Computed values

| formula | space group | case | method | remark | result | experimental value |
|---|---|---|---|---|---|---|
| Ba2WAlO6 | Fm-3m | - | WC | - | computed E_gap 0.00 eV | - |
| RuFeSi8 | Cmmm | - | PBEsol | - | θD from the mean sound velocity 551.5 K | - |
| SbNO | I212121 | - | PET-OMAD-S (machine-learned potential) | - | GH 11.49 GPa; Young's modulus (Voigt–Reuss–Hill average) 29.24 GPa; Poisson's ratio (Voigt–Reuss–Hill average) 0.273; longitudinal acoustic velocity (polycrystalline average) 2.964 km s⁻¹; polycrystalline transverse sound velocity 1.657 km s⁻¹; θD from the mean sound velocity 202.1 K | - |
| LuLaZnSiO6 | R3 | - | PBEsol | - | static εr 21.4 | - |
| AlCa2NO2 | Cmc21 | - | PBEsol | - | GH 30.92 GPa; Young's modulus (Voigt–Reuss–Hill average) 84.75 GPa; Poisson's ratio (Voigt–Reuss–Hill average) 0.370; longitudinal acoustic velocity (polycrystalline average) 7.167 km s⁻¹; polycrystalline transverse sound velocity 3.251 km s⁻¹ | - |
| Al4CuRu | R-3m | - | LDA | - | DOS within ~0.2 eV of EF 0.369 states/eV per atom | - |
| Al2GaN3 | Immm | - | r2SCAN | - | GH 206.8 GPa; Young's modulus (Voigt–Reuss–Hill average) 493.1 GPa; Poisson's ratio (Voigt–Reuss–Hill average) 0.192; longitudinal acoustic velocity (polycrystalline average) 10.11 km s⁻¹; polycrystalline transverse sound velocity 6.237 km s⁻¹ | - |
| SnLa3O | Imm2 | - | SG4 | - | V/N 26.9 Å3/atom | - |
| Sn3Mn4Ca4Ge | I4mm | - | LDA | not the ground state | DOS within ~0.4 eV of EF 0.996 states/eV per atom; spin polarisation near the Fermi level -13.18 %; highest spin moment of any atom 2.872 μB | - |
| Al2CaTe4 | P4/nbm | - | SevenNet-l3i5 (machine-learned potential) | without LO-TO splitting | highest optical phonon frequency at Γ 355 cm^-1 | - |
| Ag5Rb | P6/mmm | - | PET-MAD-S 1.6 (machine-learned potential) | - | min. optical phonon freq. at Γ (imag. as negative) 52.01 cm^-1 | - |
| α-Ge3N4 | - | uniaxially strained by +2.4% along [11-20] | r2SCAN | - | unit-cell parameter a 8.217 Å; c lattice constant 5.910 Å; ρ 5.184 g/cm^3; average distance from each atom to its closest neighbor 1.836 Å; minimum distance from Ge to its nearest neighbors 1.824 Å; longest Ge bond length in the first coordination shell 1.863 Å | unstrained Ge3N4 (α, P31c): a = 8.202, c = 5.941 Å, density = 5.25 g/cm³ |
| InTi2N | R-3m | - | r2SCAN-L | - | DOS within ~0.2 eV of EF 0.619 states/eV per atom; mean Fermi speed 2.485 10⁵ m/s | - |
| CuInSSe | I212121 | -2.25% uniaxial strain along [001], other dimensions held | PBEsol | - | min. optical phonon freq. at Γ (imag. as negative) 57.72 cm^-1 | - |
| Mg2Cd3Se5 | I-4m2 | - | PET-OMAD-S (machine-learned potential) | - | GH 13.47 GPa; Young's modulus (Voigt–Reuss–Hill average) 37.02 GPa; elastic stiffness c11 71.93 GPa; elastic stiffness c12 32.95 GPa; elastic stiffness c13 44.04 GPa; elastic stiffness c33 57.31 GPa | - |
| Mg3Sr5Ge4 | P-43m | - | LDA | - | computed E_gap 0.36 eV | - |
| SrBaRb2Sb2 | P-4m2 | - | LDA | - | electron band mass 0.21 m_e | - |
| NbTaCSe2 | P3m1 | - | r2SCAN+rVV10 | - | formation energy per atom -0.91 eV atom⁻¹ | - |
| InLi2 | I4/mmm | in the unit cell of Mg2In | r2SCAN | - | electron-phonon resistivity at 300 K 14.8 μΩ-cm | - |
| AuPt7 | Fm-3m | - | PBEsol | - | V/N 15.3 Å3/atom | - |
| MgPtAs | F-43m | - | PBEsol | - | DOS within ~0.2 eV of EF 0.426 states/eV per atom; mean Fermi speed 7.109 10⁵ m/s; direction-averaged Drude plasma frequency 5.857 eV; direction-averaged ρλ 11.14 10⁻¹⁶ Ω m² | - |
| Ru2NbHf3 | I-4m2 | - | HISS | - | V/N 18.0 Å3/atom | - |
| MoN | P63/mmc | +1.5% uniaxial strain along [0001], other dimensions held | MS2 | - | DOS within ~0.2 eV of EF 0.355 states/eV per atom; strain energy per atom 5.159 meV/atom; σ (uniaxial, tension positive) 11.40 GPa | - |
| W2NiCoAs4 | P-3m1 | - | PBEsol | - | computed E_gap 0.00 eV | - |